Simulation summary

## cubic Ca2AuSb in Fm-3m, no. 225, share: 35
HSE06 with 35% exact exchange results
Eg (HSE06, α = 35%): 0.43 eV